According to DFT (r2SCAN), BaNiSi2 [R-3m, no. 166] has a minimum nickel–silicon bond distance d_min of 2.36 angstrom and a minimum barium–silicon bond distance d_min of 3.33 angstrom.

According to hybrid DFT (HSE06), YAl3Cl12 [P3112] has a computed band gap of 5.6 eV.

At the DFT (r2SCAN) level, Co3Ge7 [Im-3m, no. 229] shows a V/N of 14 Å3/atom.

According to DFT (r2SCAN), ThZnPN [R-3m] has a r2SCAN band gap without spin-orbit coupling of 1.34 eV.

At the DFT (r2SCAN) level, WCr3B2 [Fmm2, no. 42] shows a D_calc of 9.81 g cm⁻³.

According to DFT (r2SCAN), NbPd3 [P63/mmc, no. 194] has a λ at the reflectance dip of 480 nm and a reflectance R(λ_dip) of 60 %.

At the DFT (r2SCAN) level, ScCmO3 [Pnma] shows a magnitude of the Cm spin magnetic moment with spin-orbit coupling of 6.17 μB.

At the DFT (r2SCAN) level, LiCo2Ge [Fm-3m, no. 225] shows a net magnetic moment μ of 0.0 μB per atom.

At the DFT (r2SCAN) level, Li5Zr3S8 [R-3m] shows a V/N of 18 Å3/atom.

At the hybrid DFT (HSE06) level, PmCmV2O8 [I-4m2, no. 119] (remark: 4f levels left out) shows a computed minimum direct band gap of 4.13 eV and a bandgap calculated with spin–orbit coupling (SOC) of 3.52 eV.

At the r2SCAN+rVV10 shifted to the HSE06 gap level, BaGdAgSeS2 [Cmcm] shows a computed offset of the absorption onset above the band gap of 0.64 eV, a photon energy hν at the 10 per micron onset of direct absorption of 3.53 eV, a direct absorption coefficient at 589 nm of 0.00 per μm and an ideal solar cell efficiency η (thickness L = 0.5 μm, direct absorption) of 6.4 %.

Experimentally, La2S3 (phase not stated) has a refractive index of 2.85 (at 589 nm). Experimentally, La2S3 (γ, Th3P4-defect structure, I-43d) has an electronic permittivity of 7. According to r2SCAN+rVV10 shifted to the HSE06 gap, α-La2S3 has a static refractive index n(0) of 2.60, an optical dielectric constant of 6.76, a refractive index n (λ = 589 nm) of 2.83, a Δn(λ → ∞) of 0.036, a Δn(589 nm) of 0.099 and a photon energy hν at the 1 per micron onset of direct absorption of 2.49 eV.

At the DFT (r2SCAN) level, the Mössbauer signal from 119Sn nuclei in La3SnGe [Fmmm, no. 69] shows an isomer shift (IS) at the Sn site relative to CaSnO3 or SnO2 of 1.85 mm/s, a Sn Mössbauer ΔEQ of -0.93 mm/s, a Vzz(Sn) of 10.6 ×10²¹ V/m² and a Sn quadrupolar asymmetry parameter ηQ of 0.62.

According to DFT (r2SCAN), NaCaCuF6 [P-31c, no. 163] has a Vzz(Na) of 0.41 ×10²¹ V/m², a Na quadrupolar asymmetry parameter ηQ of 0.00, a magnitude of e²qQ/h at the Na site of 1.03 MHz, a highest nuclear quadrupole resonance frequency of sodium of 0.513 MHz, a Vzz(Ca) of 3.44 ×10²¹ V/m² and a Ca quadrupolar asymmetry parameter ηQ of 0.00.

At the DFT (r2SCAN) level, PbGaPuO5 [C2/c, no. 15] shows an enthalpy of formation of -2.3 eV atom⁻¹.

According to DFT (r2SCAN), Na2BaPa2O7 [I4/mmm, no. 139] has a convex hull distance ΔE_hull of 7 meV atom⁻¹, a cohesive energy (E_coh) of 6.36 eV atom⁻¹, a D_calc of 6.39 g cm⁻³ and an energy of formation including the spin-orbit interaction of -3.307 eV atom⁻¹.